At the r²SCAN level, a Si dangling bond (backed by two C and one N) with an added O near the nitrided SiO2/4H-SiC(11-20) interface (interface 2, 0.7 Å inside the 4H-SiC) (remark: one site in one model; one charge is only metastable; a lower structure may be missing; the passivant also bonds to other atoms; the same calculation in HSE06 missed its lab check) shows a transition level above valence band of 4H-SiC (+1/0) of -1.24 eV.